{"compound": "greenockite (cadmium sulfide)", "system": "(11-20) slab, 10.5 Å slab", "method": "RPBE", "EA [eV]": 4.15, "lab value": "CdS (P63mc): electron affinity 4.5 eV"}
{"compound": "Li4PCl (11-20) surface", "space_group": "R-3m", "system": "4.2 Å slab", "method": "PBE", "EA [eV]": 2.20}